crystal & space group & functional & polar well depth [meV/atom] & barrier height ΔE for switching the polarization from +P to −P [meV/atom] \\
\hline
CdBeSe2 & Pna21 & r2SCAN, an upper bound & 205.3 & 205.3 \\